Q: What does DFT-PBE give for trigonal AlYIn$_2$N$_4$ [P3m1, no. 156] (biaxially strained by +2.25% in the (0001) plane)?
A: The strain normal to the (0001) plane is -1.979 %.

Task: estimate the LAK result for monoclinic Pb$_2$Ge$_3$C$_5$ [C2, no. 5].
Answer: calculated band gap 1.36 eV